Computed values

Compound; Functional; Remark; Result
Fm-3m LaSe(100) deposited on P4_2/mnm NiF2(100); r²SCAN+rVV10; -; "shortest distance across 2.30 Å; interface dipole -3.43 eV"
vertical CaFI/MgPSe3 heterostructure of monolayers; HSE06 with r²SCAN's spin-orbit shift; -; "computed lower sheet's gap 3.04 eV; computed upper sheet's gap 5.25 eV"
P-6m2 WN(10-10) deposited on I-4 ZnIn2Se4(100); r²SCAN+rVV10; -; "shortest distance across 3.32 Å; interface dipole 0.131 eV"
Zn0.5Cd0.5Se/Cd0.375Mg0.625S0.4375Se0.5625 on InP(001); HSE06+SOC; -; "electron barrier from the first layer into the second 0.428 eV; hole barrier from the first layer into the second 0.665 eV; computed first layer's gap 1.75 eV; computed second layer's gap 2.84 eV"
Co(0001) on WO3(001) (monoclinic tungsten trioxide structure); r²SCAN+rVV10; this method failed a lab check: a work of adhesion's change between two substrates; "work of separation 1.01 J/m²; work of adhesion (at most twice the metal's surface energy) 1.01 J/m²; contact angle 127 degrees"
Co3Ba/a-Al2O3 interface; r2SCAN meta-GGA; "a learned potential made the glass; this method failed a lab check: effective work function on HfO₂"; effective work function 3.24 eV
Fd-3m Ge(110)/Pm-3m BaZrO3(100) junction, coincidence cell 4; r²SCAN+rVV10 with HSE06 band edges; -; "valence offset (film less substrate) 2.79 eV; conduction offset (film less substrate) -1.22 eV"
amorphous Zn0.6Ba0.4O1 on GaN; r²SCAN with hybrid band edges; a learned potential made the glass; hole barrier 0.292 eV
LuPd/a-Al2O3 interface; r2SCAN meta-GGA; "a learned potential made the glass; this method failed a lab check: effective work function on HfO₂"; effective work function 3.60 eV
P21/c Ca3WO6(010) on I-42d CuInS2(110); r²SCAN+rVV10; -; "work of separation 1.09 J/m²; shortest distance across 1.98 Å; interface dipole -0.910 eV"
Pmn2_1 Cu2CdSiSe4(010) deposited on I4/mmm Sr4P2O(110); r²SCAN+rVV10; -; "work of separation 0.375 J/m²; shortest distance across 3.28 Å; interface dipole 1.62 eV"
Pm-3m BaZrO3(100) deposited on I4/mmm Ba2PbO4(001); r²SCAN+rVV10; -; "work of separation 2.69 J/m²; shortest distance across 2.06 Å; interface dipole 1.32 eV"